Calculated properties

RPBE-D3//r²SCAN+rVV10 gives HfCl4 on the bare p(2×2)-reconstructed Si(100) surface with buckled dimers (coverage 0.85 per nm², reacted: split into HfCl2 (on Si) and 2 × Cl (on Si), 2 Hf-Cl bonds opened) (remark: the same calculation in r2SCAN+rVV10 missed its lab check; other products may be lower) a reactive adsorption energy from the gas (negative if exothermic) of -2.01 eV.
rev-vdW-DF2//r²SCAN+rVV10 predicts that SiMe3(OH) adsorbed on bare α-Al2O3(0001) (coverage 0.73 per nm², reacted: split into SiC2H7O (on Al and O) and CH3 (on Al), 1 Si-C bond opened) (remark: not checked against measurements; other products may be lower) has a reactive adsorption energy from the gas (negative if exothermic) of -1.83 eV.